DFT results

We ran HISS on delafossite ScCuO₂ (11-20) (R-3m) (9.6 Å thin film) and found that its VBM depth below vacuum is 5.5 eV.
When WN2 (Fm-3m) is calculated with r2SCAN meta-GGA (remark: doubtful), the crystallographic density D_x is 11.95 g/cm^3. In the lab, WN2 (hexagonal) shows a density of 7700 kg/m³.
We ran HISS on the (100) surface of LuPb2 (I4/mmm) (5.8 Å film) and found that its work function Φ is 3.2 eV.
We ran DFT-LDA on the (110) surface of MgNbCo2 (Fm-3m) (8.4 Å film) and found that its work function Φ is 4.6 eV.
We ran r2SCAN meta-GGA on the La_Zr defect (8-fold site) in Zr₃GeO₈ (I-42m) (substitution level 1/12) and found that its substitution energy is 3.4 eV.
When Ti2TaNbAl10Hg2 (P4mm) (middle pair) is calculated with HISS+SOC, the density of states within about 0.4 eV of the Fermi energy is 0.376 states/eV per atom.
We ran HSE06 hybrid DFT on CsMoTeO₆ (11-20) (P312) (5.4 Å thin film) (remark: doubtful: it includes the strain energy of another functional's geometry) and found that its surface energy is 0.2 J/m^2.
We ran DFT (PBEsol) on the (11-20) surface of KZnSb (P-6m2) (9.0 Å film) and found that its VBM depth below vacuum is 3.6 eV.
We ran rVV10 on Sc₂I₃ (C2/m) and found that its formation energy is -1.3 eV per atom.
We ran DFT (PBEsol) on Pt₃Ni (11-20) (R-3m) (4.1 Å thin film) and found that its density of states within about 0.2 eV of the Fermi energy is 1.822 states/eV per atom, its spin polarisation near the Fermi level is -54.22 % and its maximum atom-resolved spin moment is 0.979 Bohr magnetons.
We ran DFT (PBEsol) on the Sb_C defect in rhombohedral silver fulminate (AgNCO) (substitution level 1/6) (remark: doubtful) and found that its total spin moment m_s of the cell is 0.500 Bohr magnetons and its maximum atom-resolved spin moment is 0.119 Bohr magnetons.
When ZrTiSiGeTe₂ (Pmm2) is calculated with DFT (PBEsol), the cell volume per atom is 20 Å³ per atom.